Within r2SCAN+rVV10, cubic RuSi(110) on a cubic GaAs(110) substrate is found to have a separation work of 1.85 J/m2, a shortest distance across the interface of 2.34 angstrom and an interfacial dipole energy of 0.661 eV.
Within r2SCAN+rVV10, hexagonal Mg(10-10) on a rhombohedral GeTe(11-20) substrate (remark: this method failed a lab check: work of separation) is found to have a separation work of 1.07 J/m2.
cubic ScPt(111) on a cubic Rb2O(111) substrate was studied in r2SCAN+rVV10 (remark: this method failed a lab check: work of separation), where its separation work equals 1.74 J/m2.
a film of tetragonal MgH2(110) on tetragonal CuInSe2(101) was studied in r2SCAN+rVV10 with HSE06 band edges, where its VBO (film relative to the substrate) equals -2.33 eV and its CBO (film relative to the substrate) equals 1.81 eV.
chalcopyrite CdSnP2 was studied in HSE06 with spin-orbit coupling where it matters, averaged at 300 K, over all directions, where its HSE06 mean hole effective mass mh* equals 0.44 m0.
Within r2SCAN+rVV10, cubic CaO(100) on an orthorhombic NaMgF3(101) substrate is found to have a separation work of 0.710 J/m2, a shortest distance across the interface of 2.16 angstrom and an interfacial dipole energy of -1.06 eV.
tetragonal Nb5Se4(100) on a cubic CoSi(110) substrate was studied in r2SCAN+rVV10, where its separation work equals 1.09 J/m2, its shortest distance across the interface equals 2.35 angstrom and its contact potential equals -1.04 eV.
D88 Zr5Si3 was studied in r²SCAN, where its shear modulus G equals 89 GPa and its tensile modulus equals 218 GPa. As measured, it has a Young's modulus of 220 GPa.
tetragonal LaCuOSe(100) on a tetragonal Ba2CaWO6(110) substrate was studied in r2SCAN+rVV10, where its separation work equals 1.43 J/m2, its shortest distance across the interface equals 1.93 angstrom and its interfacial dipole energy equals 0.546 eV.
Within r2SCAN+rVV10, Ca2AsI (space group R-3m) is found to have a shear modulus G of 23 GPa and a tensile modulus of 57 GPa.
Within r2SCAN with HSE06 band edges, W3Y on an a-ZrO2 substrate (remark: a learned potential made the glass; doubtful) is found to have a Schottky barrier Φp of 4.30 eV.
Within r²SCAN, Y4HfN5 (space group C2/m) is found to have a theoretical band-gap energy of 0.00 eV.
a film of tetragonal HgCdTe2(100) [zincblende (110)] on orthorhombic SrZrO3(001) was studied in r2SCAN+rVV10 with HSE06 band edges, where its VBO (film relative to the substrate) equals 2.70 eV and its CBO (film relative to the substrate) equals -2.18 eV.
TiN(001) on W2C(101) (ζ-Fe2N structure) was studied in r2SCAN+rVV10, where its ideal work of separation (W_sep) equals 3.08 J/m2, its effective work of adhesion min(W_sep, 2γ_metal) equals 3.08 J/m2, its wetting angle equals 43.2 ° and its interface distance d_int equals 1.92 angstrom.
Within r2SCAN+rVV10, F-43m ZnS(110) on Pnnm OsAs2(010) is found to have a separation work of 1.30 J/m2, a shortest distance across the interface of 2.43 angstrom and an interfacial dipole energy of 0.123 eV.
Within r²SCAN, copper containing dissolved silver at 850 kelvin is found to have a Gibbs energy of GB segregation of -0.347 eV, a segregation energy at the most favorable site of -0.613 eV and an excess volume per solute atom of 6.21 Å3.